First-principles data

* K4Ag3AuC8 in Fmmm: r²SCAN+D3(BJ) (remark: doubtful: it includes the strain energy of another functional's geometry) alloy formation enthalpy from the P42/mmc parent compounds KAgC2 and KAuC2 -0.565 meV atom⁻¹
* Au3AgK4C8 in No. 69: rMS-RPBEl (remark: doubtful: it includes the strain energy of another functional's geometry) alloy formation enthalpy from the P42/mmc parent compounds KAgC2 and KAuC2 -0.274 meV atom⁻¹